Calculated properties

When RuVO4(010) surface (Cmmm, orthorhombic) (13.3 Å thick film) is calculated with DFT (PBE), the mean distance to the nearest neighbour is 1.860 Å, the distance between the film's outermost nuclei is 13.20 Å and the shortest distance between two atoms is 1.712 Å.
We ran DFT (PBEsol) on Al3Cu(010) surface (R-3m, rhombohedral) (7.0 Å thick film) and found that its mean distance to the nearest neighbour is 2.587 Å, its distance between the film's outermost nuclei is 5.562 Å and its shortest distance between two atoms is 2.468 Å.
When VTiSi2(010) surface (Cmmm, orthorhombic) (4.2 Å thick film) is calculated with DFT (PBEsol), the mean distance to the nearest neighbour is 2.514 Å, the distance between the film's outermost nuclei is 2.090 Å and the shortest distance between two atoms is 2.497 Å.
We ran DFT (PBE) on WTaCO(11-20) surface (P3m1, trigonal) (7.6 Å thick film) and found that its mean distance to the nearest neighbour is 2.007 Å, its distance between the film's outermost nuclei is 6.642 Å and its shortest distance between two atoms is 1.916 Å.
We ran DFT (PBEsol) on the (010) surface of Ga3NPAs (Cm) (7.3 Å film) and found that its mean distance to the nearest neighbour is 2.066 Å, its distance between the film's outermost nuclei is 6.391 Å and its shortest distance between two atoms is 1.860 Å.
We ran DFT (PBEsol) on ordered Hf0.5Zr0.5O2(010) surface (Pc, monoclinic) (5.2 Å thick film) and found that its mean distance to the nearest neighbour is 1.996 Å, its distance between the film's outermost nuclei is 4.499 Å and its shortest distance between two atoms is 1.987 Å.
We ran DFT (PBEsol) on the (100) surface of HfTiO4 (Pmn21) (3.9 Å film) and found that its mean distance to the nearest neighbour is 1.834 Å, its distance between the film's outermost nuclei is 2.446 Å and its shortest distance between two atoms is 1.805 Å.
We ran DFT (PBE) on the (10-10) surface of hcp Co (P63/mmc) (13.0 Å film) and found that its mean distance to the nearest neighbour is 2.453 Å, its distance between the film's outermost nuclei is 11.36 Å and its shortest distance between two atoms is 2.425 Å.
We ran DFT (PBE) on Ge3SSeTe(010) surface (Cm, monoclinic) (6.0 Å thick film) and found that its mean distance to the nearest neighbour is 2.484 Å, its distance between the film's outermost nuclei is 4.182 Å and its shortest distance between two atoms is 2.224 Å.
When the (110) surface of L10 FePt (P4/mmm) (7.6 Å film) is calculated with DFT (PBEsol), the mean distance to the nearest neighbour is 2.610 Å, the distance between the film's outermost nuclei is 5.633 Å and the shortest distance between two atoms is 2.609 Å.
We ran DFT (PBE) on FeB-type ZrGe(100) surface (7.1 Å thick film) and found that its mean distance to the nearest neighbour is 2.669 Å, its distance between the film's outermost nuclei is 5.312 Å and its shortest distance between two atoms is 2.630 Å.
We ran DFT (PBEsol) on Heusler SnAg2Li(110) surface (4.6 Å thick film) and found that its mean distance to the nearest neighbour is 2.777 Å, its distance between the film's outermost nuclei is 2.885 Å and its shortest distance between two atoms is 2.767 Å.
When cubic SrF2(111) surface (Fm-3m, cubic) (13.5 Å thick film) is calculated with DFT (PBE), the mean distance to the nearest neighbour is 2.524 Å, the distance between the film's outermost nuclei is 11.79 Å and the shortest distance between two atoms is 2.516 Å.
We ran DFT (PBEsol) on the (11-20) surface of Pb4GeSeTe4 (R3m) (8.8 Å film) and found that its mean distance to the nearest neighbour is 2.902 Å, its distance between the film's outermost nuclei is 7.173 Å and its shortest distance between two atoms is 2.522 Å.
When a (111) film of NbCd3 (about 12 Å thick, with Pb for the outermost Cd) is calculated with DFT (PBEsol), the mean distance to the nearest neighbour is 2.953 Å, the height between the outermost atoms is 10.38 Å and the distance from a replaced site to the nearest atom of the rest of the film is 3.023 Å.
When PbSnSTe(11-20) surface (R3m, rhombohedral) (4.4 Å thick film) is calculated with DFT (PBE), the mean distance to the nearest neighbour is 2.746 Å, the distance between the film's outermost nuclei is 2.172 Å and the shortest distance between two atoms is 2.618 Å.
When CSi4(110) surface (C2/m, monoclinic) (4.8 Å thick film) is calculated with DFT (PBE), the mean distance to the nearest neighbour is 2.041 Å, the distance between the film's outermost nuclei is 3.665 Å and the shortest distance between two atoms is 1.328 Å.
We ran DFT (PBEsol) on ordered Sn0.5Ge0.5O2(010) surface (P21/c, monoclinic) (9.3 Å thick film) and found that its mean distance to the nearest neighbour is 1.900 Å, its distance between the film's outermost nuclei is 8.998 Å and its shortest distance between two atoms is 1.826 Å.
We ran DFT (PBE) on the (11-20) surface of β-MoB2 (R-3m) (4.5 Å film) and found that its mean distance to the nearest neighbour is 1.889 Å, its distance between the film's outermost nuclei is 3.103 Å and its shortest distance between two atoms is 1.659 Å.
We ran DFT (PBE) on the (110) surface of RuRhAl2 (P4/mmm) (6.4 Å film) and found that its mean distance to the nearest neighbour is 2.566 Å, its distance between the film's outermost nuclei is 4.278 Å and its shortest distance between two atoms is 2.524 Å.
When a sheet of TiSn2SSe5 (Cm) (1 layer) is calculated with PBE+D3(BJ), the mean distance to the nearest neighbour is 2.598 Å, the height between the outermost atoms is 3.220 Å, the lattice constant a is 3.648 Å and the lattice constant b is 19.64 Å.
When ZnPd2La(10-10) surface (P63/mmc, hexagonal) (3.8 Å thick film) is calculated with DFT (PBEsol), the mean distance to the nearest neighbour is 2.591 Å, the distance between the film's outermost nuclei is 2.504 Å and the shortest distance between two atoms is 2.588 Å.
When half-Heusler FeNbSb(110) surface (4.2 Å thick film) is calculated with r2SCAN meta-GGA, the mean distance to the nearest neighbour is 2.327 Å, the distance between the film's outermost nuclei is 2.605 Å and the shortest distance between two atoms is 2.191 Å.
We ran DFT (PBEsol) on the (010) surface of CoNiSi2 (Pmc21) (5.7 Å film) and found that its mean distance to the nearest neighbour is 2.208 Å, its distance between the film's outermost nuclei is 4.754 Å and its shortest distance between two atoms is 2.177 Å.
We ran DFT (PBEsol) on the (100) surface of YCrO3 (Pnma) (5.5 Å film) (remark: not the ground state) and found that its mean distance to the nearest neighbour is 1.948 Å, its distance between the film's outermost nuclei is 4.612 Å and its shortest distance between two atoms is 1.867 Å.
When the (11-20) surface of In2AsSb (P3m1) (9.0 Å film) is calculated with DFT (PBE), the mean distance to the nearest neighbour is 2.700 Å, the distance between the film's outermost nuclei is 7.670 Å and the shortest distance between two atoms is 2.631 Å.
We ran DFT (PBE) on GaMoSi(0001) surface (P3212, trigonal) (8.8 Å thick film) and found that its mean distance to the nearest neighbour is 2.567 Å, its distance between the film's outermost nuclei is 6.900 Å and its shortest distance between two atoms is 2.485 Å.
We ran DFT (PBEsol) on Bi2Ca2Sr2O(100) surface (Imm2, orthorhombic) (9.6 Å thick film) and found that its mean distance to the nearest neighbour is 2.694 Å, its distance between the film's outermost nuclei is 7.488 Å and its shortest distance between two atoms is 2.219 Å.
We ran rev-vdW-DF2 on an isolated sheet of PbBrI (P3m1, trigonal) (4L) and found that its mean distance to the nearest neighbour is 3.125 Å, its height between the outermost atoms is 23.61 Å and its mean spacing of the layers is 6.679 Å.
When rocksalt HfN(001) surface (Fm-3m, cubic) (13.5 Å thick film) is calculated with DFT (PBEsol), the mean distance to the nearest neighbour is 2.205 Å, the distance between the film's outermost nuclei is 11.42 Å and the shortest distance between two atoms is 2.117 Å.
We ran r2SCAN meta-GGA on monoclinic Ag2CO3(001) surface (9.8 Å thick film) and found that its mean distance to the nearest neighbour is 1.573 Å, its distance between the film's outermost nuclei is 8.736 Å and its shortest distance between two atoms is 1.275 Å.
When orthorhombic NiGe(001) surface (Pnma, orthorhombic) (11.5 Å thick film) is calculated with r2SCAN meta-GGA, the mean distance to the nearest neighbour is 2.332 Å, the distance between the film's outermost nuclei is 10.38 Å and the shortest distance between two atoms is 2.313 Å.